Computed values

With DFT-HSE06, we obtain for a nitrogen atom occupying an oxygen lattice site next to a calcium atom occupying a hafnium lattice site in monoclinic HfO$_{2}$ (P2$_{1}$/c, no. 14) (charge -2, spin 1/2, on the O site with 4 Hf at a mean 2.20 Å, about C1 symmetry, nucleus: Ca with 6 O at 2.18 to 2.36 Å and 1 N at 2.48 Å, part of the defect, 2.48 Å from the atom with the most spin) a calcium-43 NQCC of 1.78 MHz, an asymmetry parameter of the electric-field-gradient (EFG) tensor of 0.89, a N↑ − N↓ in the atom's Voronoi cell of 0.026 electrons, a s-orbital spin population in the atom's PAW sphere of 0.003 electrons, a p contribution to the site's PAW-sphere spin magnetisation of 0.004 electrons and a N$_{d}$↑ − N$_{d}$↓ in the atom's PAW sphere of 0.013 electrons.